According to r2SCAN+D3(BJ), KLiGeF6 (P312) has a calculated energy band gap of 7.30 eV.

At the LDA level, CdZr4Sc (Cmmm) shows a calculated energy band gap of 0.00 eV.

At the rVV10 level, Y4La (I4/m) shows a calculated energy band gap of 0.00 eV.

At the HSE06 level, HgZnTe2 (Cm) shows a calculated energy band gap of 0.90 eV.

At the HSE06 level, BiCa2Br (R-3m) (+1% uniaxial strain along [0001]) shows a calculated energy band gap of 1.13 eV.

At the LDA level, In2ScYN4 (I-4m2) (+4.5% biaxial strain in the (001) plane) shows a calculated energy band gap of 1.21 eV.

According to B3LYP, TaLaSr2O6 (R-3) (on the lattice of Ba2LaTaO6) has a calculated energy band gap of 5.40 eV.

According to HSE06, Pt2IrCr3Zr6 (Cmmm) has a calculated energy band gap of 0.00 eV.